{"formula": "TaW/a-ZrO2 gate stack", "xc": "r2SCAN", "remark": "a learned potential made the glass; this method failed a lab check: effective work function on HfO₂", "EWF [eV]": 3.965}
{"formula": "crystalline Mo3NbN4 on amorphous Al2O3 with 7 O/nm² between them", "xc": "r2SCAN", "remark": "a learned potential made the glass; this method failed its lab check", "EWF [eV]": 4.291}
{"formula": "BaPt/a-HfO2 gate stack", "xc": "r2SCAN", "remark": "a learned potential made the glass; this method failed a lab check: effective work function on HfO₂", "EWF [eV]": 3.256}
{"formula": "largely disordered Lu on amorphous HfO2 with 2 O/nm² between them", "xc": "r2SCAN", "remark": "a learned potential made the glass; this method failed its lab check", "EWF [eV]": 3.378}